Computed values

Within RPBE//r2SCAN+rVV10, the etch step (*O)SiF3 + H2O(g) → *OH + SiF3(OH)(g) (H2O breaking the last Si-O back bond; once the site has reacted with 2 HF) on OH-covered amorphous SiO₂ (4.1 nm⁻²) (four-coordinate silicon site, initial bond distances 1.57, 1.57 and 1.57 Å to fluorine and 1.59 Å to oxygen, 1.45 nm² cell) (remark: not checked against measurements; one patch of a glass that a learned potential made; one site of one small amorphous model; the surface is metastable, as it has a lower form) is found to have an initial-state adsorption energy E_ads (negative values indicate binding) of -0.47 eV, a reaction energy from the separated reactants to the separated products of -0.02 eV, a reaction energy from the separated reactants to the separated products, at the best site found of 0.10 eV, a reaction energy from the separated reactants to the adsorbed products, before desorption of -0.13 eV and a product desorption energy of 0.11 eV.
The etch step HF(g) → F (on 1 Hf) + H (on 1 O) (HF splitting its H-F bond, starting over Hf and O) on bare amorphous HfO₂ surface (in-plane supercell area: 1.19 nm2) was studied in rev-vdW-DF2//r2SCAN+rVV10 (remark: not checked against measurements; one patch of a glass that a learned potential made), where its initial-state adsorption energy E_ads (negative values indicate binding) equals -0.43 eV and its ΔE_rxn (separated reactants → product) equals -2.20 eV.
The etch step (*Si)SiHCl2 + H2O(g) → *SiH + SiHCl2(OH)(g) (H2O breaking the last Si-Si back bond) on H-terminated Si(111) (one H per surface Si atom) (lateral cell size: 1.15 nm²) was studied in HSE06-D3(BJ)//r2SCAN+rVV10 with a ωB97M-V cluster correction (remark: not checked against measurements), where its binding energy of the reactant to the surface (negative if bound) equals -0.18 eV, its reaction energy from separated reactants to separated products equals -0.68 eV, its reaction energy from separated reactants to adsorbed products equals -0.94 eV and its desorption energy of the gas-phase product equals 0.26 eV.
The reaction N-H* + Hf(OMe)4 → N-Hf(OMe)3* + MeOH (first ligand exchange) on β-Si₃N₄ (0001) surface with NH₂ and NH densities of 6.0 and 6.0 nm⁻², respectively (1.50 nm² simulation cell) was studied in HSE06-D3(BJ)//r2SCAN+rVV10 (remark: not checked against measurements), where its binding energy before reaction (negative if bound) equals -1.25 eV, its reaction energy from separated reactants to separated products equals -0.05 eV, its reaction energy at the most stable site found, from separated reactants to separated products equals -0.52 eV, its reaction energy from separated reactants to adsorbed products, before desorption equals -0.79 eV and its desorption energy of the gaseous product equals 0.74 eV.
Within HSE06-D3(BJ)//r2SCAN+rVV10, the reaction SiH2Cl2(g) → SiH2Cl* + Cl* (dissociative adsorption; the two halves go to facing atoms of two dimer rows) at whichever two nearby dimer atoms give the lowest path (bare Ge and bare Ge) on clean Si(001)-2×1 with its outermost two layers replaced by Ge (2.36 nm² simulation cell) (remark: not checked against measurements) is found to have a binding energy before reaction (negative if bound) of -0.62 eV and a reaction energy ΔE, separated reactants → product of -1.25 eV.
Within r2SCAN+rVV10, the etch step *Zr + *OH + HCl(g) → *Zr-Cl + H2O(g) (HCl turning OH into H2O; once the site has reacted with 1 HCl) on unmodified (1̄11) face of monoclinic-phase ZrO₂ (in-plane supercell area: 1.33 nm2) (remark: not checked against measurements) is found to have an initial-state adsorption energy E_ads (negative values indicate binding) of -0.49 eV and a reaction energy from the separated reactants to the adsorbed products, before desorption of -0.96 eV.
The reaction ZnEt2 → ZnEt* + Et* (dissociative adsorption) on bare W(110) surface (1.13 nm² simulation cell) was studied in RPBE//r2SCAN+rVV10 (remark: not checked against measurements), where its binding energy before reaction (negative if bound) equals -0.48 eV, its reaction energy ΔE, separated reactants → product equals -1.32 eV and its E_rxn at the most stable site found (product vs. separated reactants) equals -1.33 eV.
Within HSE06-D3(BJ)//r2SCAN+rVV10 with a CCSD(T) cluster correction, the reaction C2H2(g) → C2H2* (addition to dangling bonds; one C atom bonds to the bare site) at a bare C atom on otherwise H-saturated 4H-SiC(0001̄) (neighbouring C site occupied by H, cell area 0.98 nm²) (remark: not checked against measurements) is found to have a binding energy before reaction (negative if bound) of -0.25 eV and a reaction energy ΔE, separated reactants → product of -1.24 eV.
Within rev-vdW-DF2//r2SCAN+rVV10, the reaction SiH4(g) → SiH3* + H* (dissociative adsorption) at the two atoms of one dimer (bare Si and bare Si) on clean 2×1-reconstructed Si(001) surface with one As atom at the nearest like surface site to which the reaction site is not bonded (2.36 nm² simulation cell) (remark: not checked against measurements) is found to have a binding energy before reaction (negative if bound) of -0.39 eV and a reaction energy ΔE, separated reactants → product of -2.09 eV.
Within rev-vdW-DF2//r2SCAN+rVV10, the etch step CCl4(g) → CCl3 (near the surface, with no covalent bond to it) + Cl (on 3 Mo) (CCl4 breaking its C-Cl bond) on monolayer MoS2, with one top S in 16 missing (in-plane supercell area: 1.40 nm2) (remark: not checked against measurements) is found to have an initial-state adsorption energy E_ads (negative values indicate binding) of -0.38 eV.
Within HSE06-D3(BJ)//r2SCAN+rVV10, the ligand transfer F* + Al(CH3)3 → CH3* + AlF(CH3)2, which hands CH3 to a top Sn atom (originally bonded to 6 F) on SnF4(001) (1.65 nm² cell) (remark: not checked against measurements; its electronic state is in doubt) is found to have an initial-state adsorption energy E_ads (negative values indicate binding) of -0.50 eV.
Within RPBE//r2SCAN+rVV10, the etch step Cl2(g) → Cl (held as an anion, near the surface but with no covalent bond to it) + Cl (on the site's own Ge and its neighbour Ge), with the surface's Ge-Ge parted (the first reaction of Cl2 near the Ge-Ge back bond of (*Ge)2(*GeCl)GeCl) on Ge(100)-(2×1), with one Cl on each dimer atom (1.28 nm² cell) (remark: not checked against measurements) is found to have an initial-state adsorption energy E_ads (negative values indicate binding) of 0.13 eV and a ΔE_rxn (separated reactants → product) of 0.76 eV.